Simulation summary

cubic strontium stannate [Pm$\bar{3}$m, No. 221], +1.5% biaxial strain in the (111) plane / BLYP+D3(BJ) (remark: doubtful: the gap is so narrow that the bands may be inverted) / directionally averaged hole effective mass (harmonic mean) 1.183 mₑ
AlInCaSe$_4$ [I$\bar{4}$, No. 82] / PBEsol (remark: doubtful) / directionally averaged hole effective mass (harmonic mean) 1.105 mₑ
SiN$_2$ [Pa$\bar{3}$, No. 205] / GFN1-xTB (tight binding) / directionally averaged hole effective mass (harmonic mean) 1.216 mₑ
Ga$_5$N$_2$P$_2$As [Imm2, No. 44] / rSCAN (remark: doubtful) / directionally averaged hole effective mass (harmonic mean) 0.231 mₑ
LiBrF6 [R-3m] / AM05 / directionally averaged hole effective mass (harmonic mean) 1.394 mₑ
HgZnCuBS$_4$ [I$\bar{4}$, No. 82] / PBEsol / directionally averaged hole effective mass (harmonic mean) 0.616 mₑ
rocksalt zinc(II) oxide, -1.5% uniaxial strain along [111], other dimensions held / PBEsol (remark: doubtful) / directionally averaged hole effective mass (harmonic mean) 0.741 mₑ [observed: unstrained ZnO (wurtzite, P63mc): hole mass = 0.59 m_e (single value)]
AlScY$_2$O$_6$ [C2/m, No. 12] / PBEsol / directionally averaged hole effective mass (harmonic mean) 1.028 mₑ / Hill-averaged shear modulus G$_H$ 76.78 GPa / modulus of elasticity (Hill average) 201.8 GPa / Poisson's ratio (Hill) 0.314 / polycrystalline longitudinal elastic wave velocity v$_l$ 7.423 km s⁻¹
monoclinic indium tantalate, +2% biaxial strain in the (010) plane / PBEsol (remark: doubtful) / directionally averaged hole effective mass (harmonic mean) 4.089 mₑ
HfZnCuLiS$_4$ [P222, No. 16], +2% uniaxial strain along [010], other dimensions held / TPSS / directionally averaged hole effective mass (harmonic mean) 1.457 mₑ
Zn$_3$Se$_2$Te [I$\bar{4}$m2, No. 119], +2% uniaxial strain along [100] / PBEsol / directionally averaged hole effective mass (harmonic mean) 0.198 mₑ / median energy of optical excitations 4.832 eV / ΔE vs. the undeformed cell 2.036 meV atom⁻¹ / axial stress under uniaxial loading (tensile positive) 1.416 GPa
Pb$_2$SSe [R3m, No. 160] / LDA / directionally averaged hole effective mass (harmonic mean) 0.214 mₑ / Hill-averaged shear modulus G$_H$ 22.38 GPa / modulus of elasticity (Hill average) 59.60 GPa / stiffness matrix element C11 78.30 GPa / stiffness matrix element C12 43.49 GPa